Calculated properties

Compound & Space group & Case & Functional & Remark & Result \\
\hline
Rh & Fm-3m & in tension along [111], other stresses relaxed & r2SCAN & run without spin, though a magnetic state lies lower at the highest stress; past the first instability in r2SCAN & transverse strain ε$_⊥$ orthogonal to [1-10] and the load under an applied tensile strain of 10% -1.6 %; transverse strain ε$_⊥$ orthogonal to [1-10] and the load under an applied tensile strain of 12.5% -1.9 %; transverse strain ε$_⊥$ orthogonal to [1-10] and the load under an applied tensile strain of 15% -2.3 %; transverse strain ε$_⊥$ orthogonal to [1-10] and the load under an applied tensile strain of 17.5% -2.5 %; transverse strain ε$_⊥$ orthogonal to [1-10] and the load under an applied tensile strain of 20% -2.8 %; transverse strain ε$_⊥$ orthogonal to [1-10] and the load under an applied tensile strain of 22.5% -3.0 % \\
NiAl & Pm-3m & under a constant hydrostatic pressure of 4 GPa, in tension along [111], other stresses relaxed, stress and strain counted from the hydrostatic state & r2SCAN & past the first instability in r2SCAN & transverse strain ε_[1-10] under an applied tensile strain of 30% -5.9 %; transverse strain ε_[1-10] under an applied tensile strain of 32.5% -6.4 % \\
AlN & P6$_3$mc, No. 186 & wurtzite phase, tensile loading in the [0001] direction under 4 GPa constant confining pressure, remaining stresses relaxed, stress and strain measured from the hydrostatically compressed state & r2SCAN & - & transverse strain ε_[2-1-10] under an applied tensile strain of 15% -1.5 %; transverse strain ε_[2-1-10] under an applied tensile strain of 17.5% -1.5 %; transverse strain ε_[2-1-10] under an applied tensile strain of 18.8% -1.4 %; transverse strain ε_[2-1-10] under an applied tensile strain of 20% -1.3 % \\
MoSi2 & I4/mmm & C11b structure, in tension along [001], other stresses relaxed & r2SCAN & past the first instability in r2SCAN & transverse strain ε_[100] under an applied tensile strain of 10% -1.6 %; transverse strain ε_[100] under an applied tensile strain of 12.5% -1.9 %; transverse strain ε_[100] under an applied tensile strain of 15% -2.2 %; transverse strain ε_[100] under an applied tensile strain of 17.5% -2.5 %; transverse strain ε_[100] under an applied tensile strain of 20% -2.8 %; transverse strain ε_[100] under an applied tensile strain of 22.5% -3.0 % \\
InP & F-43m, No. 216 & relaxed [111] tensile loading at a fixed hydrostatic pressure of −2 GPa, stress and strain measured from equilibrium at that pressure & r2SCAN & - & transverse strain ε_[1-10] under an applied tensile strain of 1% -0.2 %; transverse strain ε_[1-10] under an applied tensile strain of 2.5% -0.5 %; transverse strain ε_[1-10] under an applied tensile strain of 5% -0.8 %; transverse strain ε_[1-10] under an applied tensile strain of 7.5% -1.1 %; transverse strain ε_[1-10] under an applied tensile strain of 10% -1.4 %; transverse strain ε_[1-10] under an applied tensile strain of 12.5% -1.5 % \\
Al$_3$Sc & Pm-3m, No. 221 & ordered fcc (L1_2), tensile axis ∥ [100], σ$_{ij}$ = 0 except for the axial component & r2SCAN & - & transverse strain ε_[010] under an applied tensile strain of 1% -0.2 %; transverse strain ε_[010] under an applied tensile strain of 2.5% -0.4 %; transverse strain ε_[010] under an applied tensile strain of 5% -0.7 %; transverse strain ε_[010] under an applied tensile strain of 7.5% -1.0 %; transverse strain ε_[010] under an applied tensile strain of 10% -1.3 %; transverse strain ε_[010] under an applied tensile strain of 12.5% -1.7 % \\
Si & Fd-3m, No. 227 & uniaxial tension along [111] superimposed on a constant hydrostatic pressure of 8 GPa, other stress components relaxed, stress and strain relative to the hydrostatic state & r2SCAN & - & transverse strain ε_[1-10] under an applied tensile strain of 1% -0.2 %; transverse strain ε_[1-10] under an applied tensile strain of 2.5% -0.6 %; transverse strain ε_[1-10] under an applied tensile strain of 5% -1.0 %; transverse strain ε_[1-10] under an applied tensile strain of 7.5% -1.5 %; transverse strain ε_[1-10] under an applied tensile strain of 10% -1.9 %; transverse strain ε_[1-10] under an applied tensile strain of 12.5% -2.3 % \\
WC & P-6m2, No. 187 & WC-type, uniaxial tension along [10-10], other stress components relaxed & r2SCAN & - & transverse strain ε_[-12-10] under an applied tensile strain of 15% -2.6 %; transverse strain ε_[-12-10] under an applied tensile strain of 17.5% -2.8 %; transverse strain ε_[-12-10] under an applied tensile strain of 20% -3.1 %; transverse strain ε_[-12-10] under an applied tensile strain of 22.5% -3.2 %; transverse strain ε_[-12-10] under an applied tensile strain of 25% -3.3 %; transverse strain ε_[-12-10] under an applied tensile strain of 27.5% -3.4 % \\
GaAs & F-43m, No. 216 & periodically ordered alloy containing 1 Al_Ga per 4 Ga lattice sites, P-43m Ga$_3$AlAs$_4$ cell, zero net charge, [111] tensile loading, transverse and shear stresses relaxed & r2SCAN & - & transverse strain ε_[1-10] under an applied tensile strain of 1% -0.2 %; transverse strain ε_[1-10] under an applied tensile strain of 2.5% -0.4 %; transverse strain ε_[1-10] under an applied tensile strain of 5% -0.8 %; transverse strain ε_[1-10] under an applied tensile strain of 7.5% -1.0 %; transverse strain ε_[1-10] under an applied tensile strain of 10% -1.2 %; transverse strain ε_[1-10] under an applied tensile strain of 12.5% -1.4 % \\
LiTaO$_3$ & R3c, No. 161 & LiNbO$_3$-type phase, compressed in the [0001] direction under uniaxial stress conditions & r2SCAN & past the first instability in r2SCAN & transverse strain ε_[2-1-10] under an applied compressive strain of 14% 4.6 %; transverse strain ε_[2-1-10] under an applied compressive strain of 16% 5.2 %; transverse strain ε_[2-1-10] under an applied compressive strain of 18% 5.8 %; transverse strain ε_[2-1-10] under an applied compressive strain of 20% 6.2 %; transverse strain ε_[2-1-10] under an applied compressive strain of 22% 6.3 %; transverse strain ε_[2-1-10] under an applied compressive strain of 24% 6.1 % \\
Al & Fm-3m, No. 225 & uniaxial tension along [111] superimposed on a constant hydrostatic pressure of 4 GPa, other stress components relaxed, stress and strain relative to the hydrostatic state & r2SCAN & past the first instability in r2SCAN & transverse strain ε_[1-10] under an applied tensile strain of 32.5% -3.8 % \\
HfO$_2$ & P2$_1$/c, No. 14 & baddeleyite lattice, a < b < c, β = 100°, stretched along [100], other σ$_{ij}$ = 0 & r2SCAN & - & transverse strain ε_[010] under an applied tensile strain of 1% -0.4 %; transverse strain ε_[010] under an applied tensile strain of 2.5% -1.0 %; transverse strain ε_[010] under an applied tensile strain of 5% -1.7 %; transverse strain ε_[010] under an applied tensile strain of 7.5% -2.3 %; transverse strain ε_[010] under an applied tensile strain of 8.8% -2.6 %; transverse strain ε_[010] under an applied tensile strain of 10% -2.9 % \\
Ta & Im-3m, No. 229 & compressed along the [100] axis, cell otherwise free to relax & r2SCAN & - & transverse strain ε_[010] under an applied compressive strain of 6.2% 2.9 %; transverse strain ε_[010] under an applied compressive strain of 6.5% 3.0 %; transverse strain ε_[010] under an applied compressive strain of 7% 3.4 %; transverse strain ε_[010] under an applied compressive strain of 8% 3.9 %; transverse strain ε_[010] under an applied compressive strain of 10% 5.1 % \\
BN & F-43m, No. 216 & under uniaxial tension along [110], all other stress components relaxed & r2SCAN & past the first instability in r2SCAN & transverse strain ε$_⊥$ orthogonal to [001] and the load under an applied tensile strain of 15% -0.2 %; transverse strain ε$_⊥$ orthogonal to [001] and the load under an applied tensile strain of 17.5% -0.3 %; transverse strain ε$_⊥$ orthogonal to [001] and the load under an applied tensile strain of 20% -0.3 %; transverse strain ε$_⊥$ orthogonal to [001] and the load under an applied tensile strain of 22.5% -0.4 %; transverse strain ε$_⊥$ orthogonal to [001] and the load under an applied tensile strain of 25% -0.5 %; transverse strain ε$_⊥$ orthogonal to [001] and the load under an applied tensile strain of 27.5% -0.5 % \\
W & Im-3m, No. 229 & relaxed [111] tensile loading at a fixed hydrostatic pressure of −2 GPa, stress and strain measured from equilibrium at that pressure & r2SCAN & - & transverse strain ε$_⊥$ orthogonal to [1-10] and the load under an applied tensile strain of 30% -7.0 % \\
WSi$_2$ & I4/mmm, No. 139 & C11b-type, [110] tensile loading, transverse and shear stresses relaxed & r2SCAN & - & transverse strain ε_[001] under an applied tensile strain of 1% -0.1 %; transverse strain ε_[001] under an applied tensile strain of 2.5% -0.3 %; transverse strain ε_[001] under an applied tensile strain of 5% -0.6 %; transverse strain ε_[001] under an applied tensile strain of 7.5% -0.8 %; transverse strain ε_[001] under an applied tensile strain of 10% -1.0 % \\
TiN & Fm-3m, No. 225 & uniaxial tension along [111] superimposed on a constant hydrostatic pressure of 4 GPa, other stress components relaxed, stress and strain relative to the hydrostatic state & r2SCAN & past the first instability in r2SCAN & transverse strain ε_[1-10] under an applied tensile strain of 47.5% -5.3 % \\
Mo & Im-3m & in compression along [110], other stresses relaxed & r2SCAN & - & transverse strain ε_[001] under an applied compressive strain of 0.8% 0.1 %; transverse strain ε_[001] under an applied compressive strain of 2% 0.4 %; transverse strain ε_[001] under an applied compressive strain of 4% 0.9 %; transverse strain ε_[001] under an applied compressive strain of 6% 1.6 %; transverse strain ε_[001] under an applied compressive strain of 8% 2.4 %; transverse strain ε_[001] under an applied compressive strain of 10% 3.7 % \\
SrTiO$_3$ & Pm-3m, No. 221 & cubic perovskite structure, in tension along [110], other stresses relaxed & r2SCAN & in r2SCAN the structure is unstable, or nearly so, even before it's strained; run without spin, though a magnetic state lies lower at the highest stress & transverse strain ε$_⊥$ orthogonal to [001] and the load under an applied tensile strain of 45% -1.4 %; transverse strain ε$_⊥$ orthogonal to [001] and the load under an applied tensile strain of 47.5% -1.7 %; transverse strain ε$_⊥$ orthogonal to [001] and the load under an applied tensile strain of 50% -2.2 % \\
C & Fd-3m, No. 227 & under uniaxial tension along [210], all other stress components relaxed & r2SCAN & - & transverse strain ε$_⊥$ orthogonal to [001] and the load under an applied tensile strain of 1% 0.0 %; transverse strain ε$_⊥$ orthogonal to [001] and the load under an applied tensile strain of 2.5% -0.1 %; transverse strain ε$_⊥$ orthogonal to [001] and the load under an applied tensile strain of 5% -0.2 %; transverse strain ε$_⊥$ orthogonal to [001] and the load under an applied tensile strain of 7.5% -0.2 %; transverse strain ε$_⊥$ orthogonal to [001] and the load under an applied tensile strain of 10% -0.2 %; transverse strain ε$_⊥$ orthogonal to [001] and the load under an applied tensile strain of 12.5% -0.2 % \\
LiNbO$_3$ & R3c, No. 161 & LiNbO$_3$-type phase, compressed in the [10-10] direction under uniaxial stress conditions & r2SCAN & - & transverse strain ε_[-12-10] under an applied compressive strain of 0.8% 0.2 %; transverse strain ε_[-12-10] under an applied compressive strain of 2% 0.5 %; transverse strain ε_[-12-10] under an applied compressive strain of 4% 0.9 %; transverse strain ε_[-12-10] under an applied compressive strain of 6% 1.3 %; transverse strain ε_[-12-10] under an applied compressive strain of 8% 1.7 %; transverse strain ε_[-12-10] under an applied compressive strain of 10% 2.0 % \\
Si$_3$N$_4$ & P6$_3$/m, No. 176 & structure type β-Si$_3$N$_4$, tensile axis ∥ [0001], other σ$_{ij}$ = 0 & r2SCAN & - & transverse strain ε$_⊥$ orthogonal to [2-1-10] and the load under an applied tensile strain of 1% -0.2 %; transverse strain ε$_⊥$ orthogonal to [2-1-10] and the load under an applied tensile strain of 2.5% -0.4 %; transverse strain ε$_⊥$ orthogonal to [2-1-10] and the load under an applied tensile strain of 5% -0.9 %; transverse strain ε$_⊥$ orthogonal to [2-1-10] and the load under an applied tensile strain of 7.5% -1.4 %; transverse strain ε$_⊥$ orthogonal to [2-1-10] and the load under an applied tensile strain of 10% -1.8 %; transverse strain ε$_⊥$ orthogonal to [2-1-10] and the load under an applied tensile strain of 12.5% -2.3 % \\
GaN & P6$_3$mc, No. 186 & wurtzite phase, under uniaxial tensile stress in the [2-1-10] direction & r2SCAN & - & transverse strain ε_[0001] under an applied tensile strain of 1% -0.2 %; transverse strain ε_[0001] under an applied tensile strain of 2.5% -0.4 %; transverse strain ε_[0001] under an applied tensile strain of 5% -0.9 %; transverse strain ε_[0001] under an applied tensile strain of 7.5% -1.3 %; transverse strain ε_[0001] under an applied tensile strain of 10% -1.7 %; transverse strain ε_[0001] under an applied tensile strain of 12.5% -2.2 % \\
Ir & Fm-3m, No. 225 & relaxed [100] tensile loading at a fixed hydrostatic pressure of −2 GPa, stress and strain measured from equilibrium at that pressure & r2SCAN & past the first instability in r2SCAN & transverse strain ε$_⊥$ orthogonal to [010] and the load under an applied tensile strain of 27.5% -5.4 %; transverse strain ε$_⊥$ orthogonal to [010] and the load under an applied tensile strain of 30% -5.8 % \\